Calculated properties

Compound & Space group & System & Theory & Remark & Result & experimental value \\
\hline
monoclinic ordered Hf0.25Ti0.75O2 & #12 & -0.75% [001] uniaxial strain & WC & - & hole mass (harmonic mean over directions) 2.669 m_e & - \\
monoclinic ZnP4 & #14 & - & r²SCAN & doubtful: the gap is so narrow that the bands may be inverted & hole mass (harmonic mean over directions) 0.206 m_e & - \\
orthorhombic ordered Sn0.5Ge0.5S & #31 & - & LDA (VWN) & - & hole mass (harmonic mean over directions) 0.311 m_e & - \\
monoclinic SrMn2O4 & #15 & - & PBE & doubtful & hole mass (harmonic mean over directions) 2.310 m_e & - \\
monoclinic Zn2GeSiN4 & #7 & - & PBEsol & - & hole mass (harmonic mean over directions) 1.062 m_e & - \\
Zr2SnGeO8 & Cmm2 & - & TPSS & - & hole mass (harmonic mean over directions) 1.844 m_e & - \\
CdS & P63mc & - & LDA & - & hole mass (harmonic mean over directions) 0.226 m_e & CdS (wurtzite, P63mc): hole mass 0.8 m_e \\
SnSi4C5 & P3m1 & - & GLLB-SC & - & hole mass (harmonic mean over directions) 0.601 m_e & - \\
rhombohedral CaAl2SnO6 & #155 & - & PBEsol & doubtful & hole mass (harmonic mean over directions) 1.919 m_e & - \\
TiO2-II & - & biaxially strained by +1.5% in the (100) plane & PBE & - & hole mass (harmonic mean over directions) 1.132 m_e; energy relative to the unstrained cell 3.960 meV/atom; mean in-plane stress, positive in tension 4.254 GPa & unstrained TiO2 (anatase, I41/amd): hole mass 0.8 m_e (298 K) \\
hexagonal ordered W0.75Mo0.25Se2 & #187 & biaxially strained by -2% in the (0001) plane & GFN1-xTB (tight binding) & doubtful & hole mass (harmonic mean over directions) 0.996 m_e & - \\
trigonal SnGeSi2O8 & #143 & biaxially strained by +1.6% in the (0001) plane & GLLB-SC & - & hole mass (harmonic mean over directions) 3.894 m_e & - \\